## RhFe$_{2}$Si (P4/nmm, No. 129)
r2SCAN results
heat of formation: -0.5 eV atom⁻¹

## Cd$_{9}$Ba$_{2}$Li$_{8}$ (R$\bar{3}$m, No. 166), without spin polarization
r2SCAN results
ρ$_{calc}$: 5.02 g/cm³
cohesive energy of the solid: 1.63 eV atom⁻¹
DOS at E$_{F}$: 0.489 per eV per atom